[r²SCAN] YSc2GaC (space group P4/mmm): theoretical density = 4.432 g/cm³, average distance from each atom to its closest neighbor = 2.470 Å, cell length a = 4.507 Å, lattice constant c = 4.807 Å, mean bond length between the Ga site and its 12 nearest neighbours = 3.259 Å
[HSE] MgHg3S4 (space group R3m, No. 160): volume per atom = 25 Å^3/atom
[HSE] ZrMn6GaSn5 (space group P-6m2, No. 187), fixed ZrMn6GaPb5 cell: net magnetization = 1.8 μB/atom
[PET-OMat-S (machine-learned potential)] Ni2Se3 (space group R-3, No. 148): elastic tensor component C44 = 30.00 GPa, isotropic Poisson ratio (VRH) = 0.293, longitudinal wave velocity of the polycrystalline aggregate = 4.114 km s⁻¹, transverse sound velocity v_t of the polycrystalline aggregate = 2.225 km s⁻¹, Θ_D (elastic) = 285.3 K
[HSE] RuCo2NiSi2 (space group P3m1, No. 156): net magnetization = 0.7 μB/atom
[PBEsol+DMFT] MnIn2AlO6 (space group R3): maximum PM-phase persistent d-shell moment = 3.897 μ_B, max. d-shell μ_inst = 3.968 μ_B
[MACE-MPA-0 (machine-learned potential)] Hf7Rh6 (space group R-3m, No. 166): volume per atom = 18 Å^3/atom
[r²SCAN] In3Ga5As8 (space group R3m), at 1 GPa: cell length a = 4.102 Å, lattice constant c = 80.72 Å, theoretical density = 5.475 g/cm³, average distance from each atom to its closest neighbor = 2.479 Å, minimum distance from Ga to its nearest neighbors = 2.433 Å, maximum distance from Ga to its first-shell neighbors = 2.491 Å
[r²SCAN] HfBi2Sb (space group Cmc21, No. 36): cell length a = 4.086 Å, b = 10.75 Å, lattice constant c = 9.775 Å, theoretical density = 11.11 g/cm³, average distance from each atom to its closest neighbor = 3.031 Å
[HSE] LuMn6Se8 (space group Fm-3m) (remark: not the ground state): net magnetization = 1.9 μB/atom
[rev-vdW-DF2] C2I4O2Pt2 (space group C2/c), at 4 GPa: volume per atom = 24 Å^3/atom
[mBJ] Ba2CaB6O12 (space group R-3): photon energy at which the absorption coefficient reaches 10 μm⁻¹ = 8.521 eV, R at 589 nm = 4.895 %, index of refraction n for 589 nm light = 1.568, imaginary refractive index (589 nm) = 0.000, index of refraction n for 193 nm light = 1.716, imaginary refractive index (193 nm) = 0.000
[PBE0] Cs3KF4 (space group R3m, No. 160): computed lowest direct band-gap energy E_dir = 7.708 eV
[GGA-PBEsol] Cd3Ag2Zn2P4 (space group P-3m1, No. 164): electronic density of states near the Fermi level (within about 0.4 eV) = 0.247 states/eV per atom
[HSE] MgZnC2N4 (space group R-3m): computed energy band gap = 4.1 eV
[RPA@r2SCAN] Na2HCl (space group P4/mmm, No. 123) (remark: doubtful: it includes the strain energy of another functional's geometry): formation energy per atom = -1.2 eV/atom
[r²SCAN] In4GaN5 (space group R-3m, No. 166): effective mass of electrons = 0.10 m₀
[GGA-PBEsol] Mg2HfZrN4 (space group P2/m, No. 10), +2% (001) biaxial strain, out-of-plane dimension fixed: directionally averaged hole effective mass (harmonic mean) = 0.467 m₀, E_strain = 12.86 meV/atom, average in-plane stress (σ_xx + σ_yy)/2 (tensile > 0) = 8.791 GPa
[vdW-DF3-opt2] BaPbZn2O2S2 (space group P3m1) (remark: doubtful): directionally averaged hole effective mass (harmonic mean) = 1.254 m₀
[MACE-MPA-0 (machine-learned potential)] Cr8Co (space group I4/mmm, No. 139), +1.5% (001) biaxial strain: volume per atom = 12 Å^3/atom
[GGA-PBEsol] Sc2PBi (space group P63/mmc): electronic density of states near the Fermi level (within about 0.2 eV) = 0.667 states/eV per atom
[MACE-MPA-0 (machine-learned potential)] Co3RuNi4Si4 (space group P-1, No. 2), -2% (100) biaxial strain: volume per atom = 11 Å^3/atom
[GGA-PBEsol] CoNiPt2 (space group Pmmm, No. 47), Pmmm-type order, 17% pairs of dissimilar atoms: net magnetization = 0.8 μB/atom
[GGA-PBEsol] Sr5PbTe6 (space group P-31m, No. 162): formation energy per atom = -1.4 eV/atom